First-principles data

## monoclinic ordered CuNbSe0.5S2.5 (Cm, no. 8)
SevenNet-0 (machine-learned potential) results
remark: without LO-TO splitting
highest phonon wavenumber at q = 0 (without LO–TO splitting): 348 1/cm

## tetragonal BaMg2Au3 (P4/mmm, no. 123)
PET-OMat-S (machine-learned potential) results
remark: without LO-TO splitting
highest phonon wavenumber at q = 0 (without LO–TO splitting): 222 1/cm

## monoclinic elemental silicon (C2/m, no. 12), (010)-plane biaxial strain: +1.2%
PBEsol results
remark: without LO-TO splitting
highest phonon wavenumber at q = 0 (without LO–TO splitting): 520 1/cm
expt.: unstrained Si (Fd-3m): highest zone-centre phonon = 520 cm⁻¹ (Raman scattering)

## rhombohedral La3Ir7Pd2 (R-3m, no. 166)
PET-OMat-S (machine-learned potential) results
remark: without LO-TO splitting
highest phonon wavenumber at q = 0 (without LO–TO splitting): 218 1/cm

## monoclinic Mo2Ni7 (C2/m, no. 12)
SevenNet-l3i5 (machine-learned potential) results
remark: without LO-TO splitting
highest phonon wavenumber at q = 0 (without LO–TO splitting): 372 1/cm

## rhombohedral Sc4Pd3 (R-3m, no. 166)
SevenNet-0 (machine-learned potential) results
remark: without LO-TO splitting
highest phonon wavenumber at q = 0 (without LO–TO splitting): 175 1/cm

## hexagonal ordered Sr2Cu2As0.5P0.5Bi (P-6m2, no. 187)
PET-MAD-S 1.6 (machine-learned potential) results
remark: without LO-TO splitting
highest phonon wavenumber at q = 0 (without LO–TO splitting): 209 1/cm

## monoclinic Ta5Mo2 (C2/m, no. 12)
MACE-MPA-0 (machine-learned potential) results
remark: without LO-TO splitting
highest phonon wavenumber at q = 0 (without LO–TO splitting): 205 1/cm

## LiNi3C (Pm-3m)
PBEsol results
remark: without LO-TO splitting
highest phonon wavenumber at q = 0 (without LO–TO splitting): 654 1/cm

## rhombohedral Ca2Ag3Ga (R-3m, no. 166)
PBEsol results
remark: without LO-TO splitting
highest phonon wavenumber at q = 0 (without LO–TO splitting): 198 1/cm

## tetragonal calcium metatantalate (P4/mmm, no. 123)
PBEsol results
remark: without LO-TO splitting
highest phonon wavenumber at q = 0 (without LO–TO splitting): 916 1/cm

## cubic YPtSn (F-43m, no. 216)
MACE-MPA-0 (machine-learned potential) results
remark: without LO-TO splitting
highest phonon wavenumber at q = 0 (without LO–TO splitting): 131 1/cm